First-principles data

According to EAM (force field), FeCo₃PtNi₃ (P4̄m2) has a lowest zone-center optical phonon frequency (negative if imaginary) of 115.5 cm-1. According to PBE+U, Ag₂NiP₂O₇ (C2/c) has a cell volume per atom of 14.4 Å³/atom. According to PBE, InGaAlN3 (P3m1) (+1.5% biaxial strain in the (11-20) plane, other dimensions held) has a static relative permittivity of 71.9. At the PBEsol level, Mg₂CdSe₂S (Cmc2₁) shows a ΔH_f of -1.05 eV/atom.